Task: estimate the r²SCAN result for ThWO4(TeO3) (P21/c).
Answer: ratio of bulk to shear moduli (K/G) 2.28, longitudinal wave speed c_L 4.47 km s⁻¹, transverse speed of sound 2.35 km s⁻¹, average elastic wave velocity v_m 2.63 km s⁻¹, θ_D 328 K and minimum lattice contribution to the thermal conductivity 0.90 W m⁻¹ K⁻¹

Q: What does r2SCAN+rVV10 shifted to the HSE06 gap give for C33H24N4 (P1)?
A: The 589 nm refractive index along an indicatrix axis inclined at 20° to b is 1.99, the refractive index at 589 nm in a direction 8° from the a axis is 2.15 and the index of refraction at 589 nm for light polarized 20° from the c-axis is 2.42.

Task: estimate the r2SCAN+U result for CaAcMo2O8 (I-4).
Answer: density-of-states mass of conduction electrons 1.5 m0, conduction band effective density of states N_c at 300 K 4.7e+19 per cm³, energy offset of the next same-spin conduction band 0.09 eV, energy separation to the opposite-spin conduction band minimum 0.09 eV, hole effective mass m_h* 5.7 m0 and valence band DOS mass 7.5 m0

Task: estimate the r2SCAN+U+rVV10 result for UVI6 (C2/m).
Answer: average volume per atom 40 Å³ per atom

Q: What does r²SCAN give for Ru2ZrSn (P4/mmm)?
A: The Ru–Sn nearest-neighbor distance is 2.79 Å and the Ru–Zr nearest-neighbor distance is 2.79 Å.

Task: estimate the r²SCAN result for BaGaGeH (P3m1).
Answer: valence-band separation E_v1 − E_v2 0.00 eV

Q: What does r2SCAN+rVV10 give for Na6AgBr8 (Fm-3m)?
A: The bare plasma frequency ω_pl is 0.74 eV, the √⟨v_F²⟩ is 1.17 ×10⁵ m/s, the figure of merit ρ_0λ is 118 ×10⁻¹⁶ Ω m² and the transport spin polarisation is -100 %.

Q: What does r²SCAN give for La2RuOsP2O2 (P-4m2)?
A: The La 5d contribution to N(E_F) in states per eV per La atom is 0.079, the La 4f contribution to N(E_F) in states per eV per La atom is 0.017, the Ru 4d contribution to N(E_F) in states per eV per Ru atom is 0.51, the Os 5d contribution to N(E_F) in states per eV per Os atom is 0.43, the P 3p contribution to N(E_F) in states per eV per P atom is 0.15 and the O 2p contribution to N(E_F) in states per eV per O atom is 0.019.